Calculated properties

With rev-vdW-DF2, we obtain for the band of the antisymmetric Mo-Cl stretch of Cl bonded to Mo (mixed with the skeletal bend at Mo bonded to two Cl, N and two O; one mode per cell) at the reacting site after the step O-MoOCl3* + NH3 → O-MoOCl2(NH2)* + HCl (earlier: MoOCl4 binds at O-H and loses Cl as HCl) on α-cristobalite SiO2(101) with a single-silanol density of 4.9 nm⁻² (computational cell 1.6 nm² in area) (remark: not checked against measurements; the product may have lower forms; less sure, as it couples to atoms that were held) an infrared intensity per cell for polarization perpendicular to the surface of 0.0 km/mol.